Computed values

Compound; Case; Functional; Remark; Aluminum-27 nuclear quadrupole coupling eQV_zz/h [MHz]
wurtzite AlN; Cl(N) center, charge -1, spin 1/2, about Cs symmetry, nucleus: Al with 4 N at 1.92 to 2.03 Å, 2.69 Å from the atom with the most spin; r²SCAN on HSE06 geometries; the sign means little, as η is near 1; -1.82